Computed values

At the r2SCAN level, Zn2PtSn (space group Cmc21) shows an electronic DOS in a window of about ±0.2 eV centered on the Fermi energy of 0.318 states/eV per atom.